Q: What does r²SCAN give for the neutral germanium vacancy (V_Ge) (site 2 of 4) in Ge4Si11C (space group Cm, monoclinic) (supercell of 32 atoms)?
A: The DOS within ~0.4 eV of E_F is 0.150 states/eV per atom.